Calculated properties

crystal & symmetry & method & result \\
\hline
cesium thallium zinc fluoride CsTlZnF$_{6}$ & Imma & r²SCAN & number of 5p electrons per cesium atom in filled states 6.0; VBM-referenced center of mass of the occupied Cs 5p partial DOS -6.21 eV; number of 6s electrons per thallium atom in filled states 0.6; VBM-referenced center of mass of the occupied Tl 6s partial DOS -6.19 eV; number of 6p electrons per thallium atom in filled states 0.5; VBM-referenced center of mass of the occupied Tl 6p partial DOS -4.01 eV \\
intermetallic Zr$_{5}$In$_{4}$ & P6$_{3}$/mcm & r²SCAN & number of 4d electrons per zirconium atom in filled states 3.1; occupied Zr 4d band centre relative to E$_{F}$ -1.40 eV; number of 5s electrons per indium atom in filled states 1.1; occupied In 5s band centre relative to E$_{F}$ -5.83 eV; number of 5p electrons per indium atom in filled states 2.3; occupied In 5p band centre relative to E$_{F}$ -2.25 eV \\